First-principles data

[r²SCAN] NiAs-type CuSn [#194]: B0 = 90 GPa
[r²SCAN+rVV10] Zr3TiIn4Si6Te2 [#38]: B0 = 71 GPa
[r²SCAN] Ru2AlSi [#225]: B0 = 259 GPa
[r²SCAN] Y2CoOs3Si4 [#132]: B0 = 170 GPa
[r²SCAN] CaHf3N4 [Cmmm]: B0 = 235 GPa
[r²SCAN+rVV10] SrLaInSeS3 [#62]: B0 = 65 GPa
[r²SCAN] La2IrO6 [P21/c]: B0 = 81 GPa
[r²SCAN+rVV10] NaBa2La5Zn18Si6 [#123]: B0 = 41 GPa
[r²SCAN] NiRu15Si16 [#225]: B0 = 271 GPa
[r²SCAN+rVV10] Pb2PdMoO6 [#11]: B0 = 39 GPa
[r²SCAN+rVV10] CsRu4GaAl2Ge [P4/nmm]: B0 = 57 GPa
[r²SCAN] ScZr2NbC2N2 [R-3m]: B0 = 250 GPa
[r²SCAN] Ca2BeN2 [#139]: B0 = 93 GPa
[r²SCAN+rVV10] Mg4Rh2AgAuSb4 [#82]: B0 = 88 GPa
[r²SCAN] MnSc3AlHf2Nb5O24 [#2]: B0 = 159 GPa
[r²SCAN] Ca6In2NF [#225]: B0 = 44 GPa